DFT results

| Crystal | Space group | Functional | Remark | Result |
|---|---|---|---|---|
| Mg3SSe2 | Immm | PBEsol | - | G_VRH 47.46 GPa; polycrystalline Young's modulus (Hill) 115.9 GPa; isotropic Poisson ratio (VRH) 0.221; polycrystalline longitudinal sound velocity 5.923 km/s; transverse elastic wave velocity in the polycrystal 3.543 km/s |
| MgHgSiGeAs4 | I-4 | PET-OMat-S (machine-learned potential) | - | G_VRH 26.96 GPa; polycrystalline Young's modulus (Hill) 69.42 GPa; elastic tensor component C11 81.82 GPa; elastic tensor component C12 41.52 GPa; elastic tensor component C13 43.18 GPa; elastic tensor component C33 71.45 GPa |
| Ga5B3Sb8 | R3m | PET-MAD-S 1.6 (machine-learned potential) | - | G_VRH 39.00 GPa; polycrystalline Young's modulus (Hill) 96.67 GPa; elastic tensor component C11 113.0 GPa; elastic tensor component C12 33.49 GPa; elastic tensor component C13 31.10 GPa; elastic tensor component C33 141.2 GPa |
| ordered KLiSe₀.₂₅S₀.₂₅Te₀.₅ | I4mm, tetragonal | PBEsol | - | G_VRH 14.79 GPa; polycrystalline Young's modulus (Hill) 36.71 GPa; highest Gamma-point phonon wavenumber of the calculated cell 389.0 cm^-1; mixing enthalpy with respect to P4mm K₂Li₂SeTe and P4mm K₂Li₂STe -0.087 meV per atom; isotropic Poisson ratio (VRH) 0.241; polycrystalline longitudinal sound velocity 3.825 km/s |
| K₃BAsP | Cc, monoclinic | MACE-MPA-0 (machine-learned potential) | - | G_VRH 8.25 GPa; polycrystalline Young's modulus (Hill) 21.61 GPa; highest Gamma-point phonon wavenumber of the calculated cell 1031 cm^-1; mixing enthalpy with respect to C2/c K₃BP₂ and C2/c K₃BAs₂ -3.305 meV per atom; isotropic Poisson ratio (VRH) 0.309; polycrystalline longitudinal sound velocity 3.725 km/s |
| ordered Sc₀.₅In₀.₂₅Al₀.₂₅N | Pm, monoclinic | MACE-MPA-0 (machine-learned potential) | - | G_VRH 48.27 GPa; polycrystalline Young's modulus (Hill) 128.6 GPa; isotropic Poisson ratio (VRH) 0.332; polycrystalline longitudinal sound velocity 6.623 km/s; transverse elastic wave velocity in the polycrystal 3.320 km/s; θD from elastic constants 464.0 K |
| Y6AlCr2N3 | C2/m | PET-OMat-S (machine-learned potential) | not the ground state | G_VRH 39.12 GPa; polycrystalline Young's modulus (Hill) 99.43 GPa; highest Gamma-point phonon wavenumber of the calculated cell 426.4 cm^-1; mixing enthalpy with respect to R3̄m Y₂CrN and R3̄m Y₂AlN 1.279 meV per atom; isotropic Poisson ratio (VRH) 0.271; polycrystalline longitudinal sound velocity 5.045 km/s |
| CaZn2PI3 | Pm | PET-OMAD-S+D3(BJ) (machine-learned potential) | - | G_VRH 9.87 GPa; polycrystalline Young's modulus (Hill) 26.09 GPa; isotropic Poisson ratio (VRH) 0.322; polycrystalline longitudinal sound velocity 2.807 km/s; transverse elastic wave velocity in the polycrystal 1.438 km/s; θD from elastic constants 156.2 K |